r2SCAN meta-GGA predicts that the (01-15) surface of Y2Mg2Zn15 (R-3m) has a γ_surf of 1.16 J m⁻². Boltzmann equation in PET-MAD, on a structure that the potential relaxed and DFT didn't predicts that tetragonal Cd₂SbI (#122) (temperature: 300) has an average phonon linewidth-to-frequency ratio at 300 K from the Boltzmann transport equation with a machine-learned interatomic potential of 13.06 %.